Simulation summary

Ta3HgS6 (space group Cmcm, No. 63) by DFT-r2SCAN => density 7.08 g/cm³, energy above competing phases 14 meV/atom, cohesive energy 5.27 eV/atom, states at Fermi level 0.33 per eV per atom